## amorphous ternary oxide containing gallium and zinc in a mole ratio of 1 to 1, Zn atom (bonded to 4 O; 3.65 Å from the defect) (the lower in coupling of 2 such) at an O vacancy holding two H (charge +2; as one H on metal and a hydroxyl; the missing O was bonded to 2 Ga and 2 Zn; nearest metals Ga at 1.8 Å, Zn at 2.6 Å, Zn at 2.9 Å, Ga at 3.0 Å and Zn at 3.1 Å)
HSE06 on r²SCAN geometries results
remark: such values missed their lab check; a learned potential made the glass
⁶⁷Zn NMR quadrupolar coupling parameter C_Q: -30.6 MHz

## H2O adsorbed on the clean GaN(10-10) surface, coverage 1.01 per nm², reacted: split into OH (on Ga) and H (on N), 1 O-H bond opened
HSE06-D3//r²SCAN+rVV10 results
remark: not checked against measurements
E_ads for reactive adsorption from the gas phase (negative if exothermic): -2.46 eV

## amorphous InGaZnO_x (In/Ga/Zn molar ratio 2/2/1), O atom (bonded to 1 In, 1 Ga and 2 Zn at 1.88 to 2.18 Å), no defects, quench #2
r2SCAN results
remark: such values missed their lab check; a learned potential made the glass
electric quadrupole coupling constant C_Q of the O-17 nucleus: 2.37 MHz
electric field gradient asymmetry parameter: 0.50

## gaseous Nb(SH)4, name: tetrakis(sulfanyl)niobium
CCSD(T)//ωB97X-D3(BJ) results
remark: not checked against measurements
VIE: 7.71 eV
adiabatic IE: 7.27 eV
vertical electron affinity (VEA): 1.54 eV

## the gas-phase dissociative ionization e⁻ + SnF3I → SnF3⁺ + I + 2 e⁻
PBE0-D3(BJ)//ωB97X-D3(BJ) results
remark: not checked against measurements
thermodynamic energy threshold E_thr at 0 K: 12.63 eV

## gaseous NiCl2(py)⁺, doublet, cation of: dichloro(pyridine)nickel
ωB97M-V//ωB97X-D3(BJ) results
remark: a ground state's spin is unsure; spin-contaminated
change in electronic energy from doublet to quartet: 0.01 eV

## cobalt segregated at the Cu(111)∥Ru(0001) coincidence interface, areal solute density 1/0.72 nm⁻², commensurate 13:12 surface cells, θ = 16.1°, ε(Ru) = -2.7%, -2.7%
RPBE results
remark: not checked against measurements; an idealized interface, with no sites tried inside the Ru
solute segregation energy to the lowest-energy site from a substitutional site in bulk Cu (negative if bound): -0.22 eV

## freestanding ZrO2 membrane with (110) faces and 8 cation layers, derived from the cubic Fm-3m polymorph, H2O coverage of 2 per 36 Å² on each side
one-shot HSE06 on r²SCAN+rVV10 orbitals and geometries results
remark: not checked against measurements; the film left that phase as it relaxed, and what it became depends on the search
surface excess energy per unit area relative to the parent crystal and gaseous H2O at 0 K, averaged over both sides: -0.237 J m⁻²
energy with respect to the bulk monoclinic (P21/c) phase and isolated H2O at 0 K: 107.0 meV per cation

## gas-phase protolysis MoO2Br2 + HN(CH3)2 → MoO2(N(CH3)2)Br + HBr
CCSD(T)//ωB97X-D3(BJ) results
remark: the same calculation in ωB97M-V missed its lab check on transition metals' reaction enthalpies
reaction enthalpy ΔHr (298 K): 10.5 kJ/mol

## NiSi2 in Fm-3m, randomly placed Ni atoms on Si sites, 5.8 per 100 lattice sites, or 9% of the Si sites, atoms at rest, averaged over directions
LDA + Kubo-Greenwood on PBEsol geometries results
remark: not checked against measurements; over 15% unsure, as the sampled cells differ
residual electrical resistivity: 52.9 μΩ-cm
ratio of residual resistivity ρ0 to defect content: 9.1 μΩ cm per % of sites

## gaseous GeH(OMe), name: hydrido(methoxo)germanium
binary-encounter-Bethe (BEB) theory on Hartree-Fock orbitals with an ωB97M-V threshold results
remark: not checked against measurements
total EI cross section (70 eV): 8.16 Å²
total EI cross section (100 eV): 7.87 Å²
total EI cross section (200 eV): 6.18 Å²
total EI cross section (500 eV): 3.60 Å²
total EI cross section (1000 eV): 2.18 Å²

## gas-phase dissociative ionization e⁻ + InMe(NMe2)2 → InMe(NMe2)⁺ + NMe2 + 2 e⁻
ωB97M-V//ωB97X-D3(BJ) results
remark: not checked against measurements
thermodynamic energy threshold E_thr at 0 K: 8.60 eV

## interstitial H near the interface of Si3N4 on the polar faces of Al0.25Ga0.75N, 3.6 Å into the Al0.25Ga0.75N from interface 1, the metal face, (0001), of Al0.25Ga0.75N against Si3N4, bonded to 1 N at charge +1, bonded to 1 Al + 2 Ga at charge -1, Fermi level at the VBM of Al0.25Ga0.75N, against H2 molecules
HSE06 results
remark: one site in one model; not checked against measurements
E^f (q = +1): -0.96 eV

## Si:HfO2 in the non-polar Pbcn phase, 6.25% Si on cation sites, no applied stress, one SQS realization with cell contents Hf30Si2O64
r²SCAN+rVV10 results
volume per cation site: 35.21 Å3

## interstitial N at the (101) twin boundary in MnP-type NiSi, 0.99 solute atoms per nm²
r2SCAN results
remark: a lower structure may exist
smallest distance between an nitrogen atom and any silicon atom: 1.77 Å
smallest distance between an nitrogen atom and any nickel atom: 1.94 Å
q_Bader(N solute): -2.31 e
solute-induced expansion normal to the boundary (relative to the clean boundary): 0.03 Å

## the reaction MoH(EtCp)* → Mo(EtCp)* + H* on Mo(110)
harmonic transition-state theory on RPBE//rev-vdW-DF2 results
lg(k_fwd/s⁻¹) at 200 °C: 12.5
lg(k_fwd/s⁻¹) at 300 °C: 12.6
lg(k_fwd/s⁻¹) at 400 °C: 12.8
lg(k_rev/s⁻¹) at 300 °C, site-normalised, unit coverages: 13.1

## amorphous In2O3, In atom (with a share of the trapped electrons; neighbours O at 2.12, 2.17, 2.20 and 2.26 Å; nearest metal In at 3.04 Å; 4.05 Å from the defect) at interstitial H (charge -1; as a hydroxyl; nearest metals In at 2.6 Å, In at 2.7 Å, In at 2.8 Å, In at 2.9 Å and In at 2.9 Å)
r2SCAN results
remark: such values missed their lab check, which had only other elements; a learned potential made the glass; it may ionize in a larger cell; metals trap two of the electrons, and in HSE06 such forms are almost never as stable as charge +1; includes a lasting rearrangement of the glass
indium-115 quadrupolar coupling C_Q: 292 MHz
electric field gradient asymmetry parameter: 0.30

## amorphous SiO2 surface with Si-CH3 species at an areal density of 4.1 nm⁻², Cl atom (in BCl2; bonded to B; one of 2 alike) of reacted BCl3 (split into CH3BCl2 (with CH3 from the slab, with no bond to the surface) and Cl (on Si)), areal coverage of 0.69 per square nanometer
r²SCAN ΔSCF on r²SCAN+rVV10 geometries results
remark: its lab check passed, but had no case like this; one small patch, and a learned potential made the glass; other products may be lower
EB(Cl 2p3/2) (adsorbate-free surface E_vac = 0, calibrated to one experimental line): 205.38 eV

## the gas-phase reaction Cu(hfac)(py) → Cu(hfac) + pyridine, hfac: hexafluoroacetylacetonato, py: pyridine
PBE0-D3(BJ) results
remark: this method missed its lab check
enthalpy of bond dissociation at 298 K: 153.8 kJ/mol
reaction entropy ΔSr (298 K, 1 bar): 161 J/(mol K)

## LiCu2Si in Fm-3m, #225, r2SCAN-relaxed structure
r2SCAN results
ballistic conductance per unit area across the (001) plane: 0.813 ×10¹⁵ S/m²
ballistic conductance per unit area across the (110) plane: 0.814 ×10¹⁵ S/m²
ballistic conductance per unit area across the (111) plane: 0.837 ×10¹⁵ S/m²

## ligand substitution [Cu(H2O)6]²⁺ + NO2⁻ ⇄ [Cu(NO2)(H2O)5]⁺ + H2O in aqueous medium, ligand, in any protonation state: nitrite
ωB97M-V/SMD//B3LYP-D4 with 12 explicit outer waters results
remark: this method missed its lab check; the method's mean absolute error on like measurements is 1.8 log units
log₁₀ K_bind (25 °C): 3.9
standard reaction Gibbs energy at 25 °C: -22.5 kJ/mol

## Te-substitutional Cl in freestanding ML 2H-WTe2
HSE06 results
thermodynamically stable charge state with the Fermi level at mid-gap: 1 e
most positive stable charge state: 1 e
lowest thermodynamically stable charge state: -1 e

## Al(C2H5)2(acac) adsorbed on Al/Ni-terminated NiAl(110), acac: acetylacetonate
rev-vdW-DF2 results
ΔE_ZPE upon adsorption: -0.02 eV
q_ads (Bader): -1.40 e
ΔΦ upon adsorption (1 adsorbate per 1.64 nm²): -0.38 eV
highest-frequency harmonic mode of the adsorbate: 3022 cm⁻¹

## Si(OH)F2–CH3 + HF (aqueous Si–C cleavage, low-k organosilicate cluster model), 3 additional explicit water molecules, 1 M etchant, associative mechanism
ωB97M-V/SMD//B3LYP-D4 results
remark: this method missed its lab check
contribution of the gas-phase electronic energy to Δ‡G at T = 25 °C: 138.9 kJ/mol
implicit solvation contribution to the free energy barrier at 25 °C: -45.1 kJ/mol
zero-point vibrational energy (ZPVE) contribution to the Gibbs energy of activation at 25 °C: 2.1 kJ/mol
thermal correction to ΔH‡ at 25 °C (ZPE not included): -1.0 kJ/mol
entropic component of the activation free energy (−TΔS, 25 °C): 52.2 kJ/mol